First-principles data

compound  case  theory  Wiberg index of the scissile Zr–N bond to the leaving group  partial charge on the central Zr from IAO population analysis [e]  IAO charge on the leaving N [e]
the intermediate in the aqueous cleavage of the Zr-N bond of ZrF3-NH2 (a cluster model of the oxidised surface of a nitride of Zr) by HCl  3 further explicit waters, etchant at 1 mol/L, its parts already together, a path on which the metal first binds the new group; at this point: with the bond whole and a new group other than water on the metal  ωB97M-V/SMD//B3LYP-D4  0.35  1.76  -0.80